Bi2FeGaO6 (R3) was studied in r2SCAN+U, with HSE06's ε∞, where its maximum longitudinal piezoelectric voltage coefficient equals 132.6 mV m/N, its max. k_t² equals 38.9 %, its max. thickness-shear k² equals 66.9 % and its maximum piezoelectric energy-harvesting FOM (e31,f)²/(ε_0ε_r) equals 73.3 GPa.
monoclinic AlNiO6Te (Pc) was studied in r2SCAN+U, with HSE06's ε∞, where its maximum longitudinal piezoelectric voltage coefficient equals 24.9 mV m/N, its max. k_t² equals 0.3 %, its max. thickness-shear k² equals 1.5 % and its maximum piezoelectric energy-harvesting FOM (e31,f)²/(ε_0ε_r) equals 3.0 GPa.
Within r2SCAN+U, with HSE06's ε∞, SrLaFeSnO6 (P21) is found to have a maximum longitudinal piezoelectric voltage coefficient of 10.7 mV m/N, a max. k_t² of 0.5 %, a max. thickness-shear k² of 0.4 % and a maximum piezoelectric energy-harvesting FOM (e31,f)²/(ε_0ε_r) of 0.7 GPa.